Simulation summary

At the GW (G₀W₀@r2SCAN) level, the lithium molybdenum oxide Li3MoO4 [P-1, triclinic] (start: r²SCAN) shows a calculated VBM–CBM gap of 2.39 eV.